Simulation summary

Ca2CuZn [P4/mmm]
functional: r²SCAN
CIELAB lightness L*: 73
CIELAB a*: 4
CIE b*: 2
chroma (C*_ab): 5

La2ScCu2 [P4/mbm]
functional: r²SCAN
CIELAB lightness L*: 76
CIELAB a*: 8
CIE b*: 5
chroma (C*_ab): 9

Mn2Ni4GaAl [P4/mmm]
functional: r²SCAN
CIELAB lightness L*: 74
CIELAB a*: -3
CIE b*: 3
chroma (C*_ab): 4

La4MgAg [P4/mmm]
functional: r²SCAN
CIELAB lightness L*: 84
CIELAB a*: -1
CIE b*: 3
chroma (C*_ab): 3